Calculated properties

r2SCAN+rVV10 gives tetragonal-phase (P4mm) PbTiO3(001) with SrO-terminated SrRuO3(001) top and bottom contacts shorted together (17-cation-plane film, TiO2 termination, cubic perovskite SrRuO3 electrodes coherently strained to the film, sharp single-domain model, top terminal cation plane fully Nb-substituted, polarization pointing down, away from the top interface) (remark: not checked against measurements; carriers spilled into the film in r2SCAN+rVV10, so barriers and fields reflect a pinned band edge, not the interface) an out-of-plane zero-field polarization of the structure in the film's middle of 83.0 μC/cm².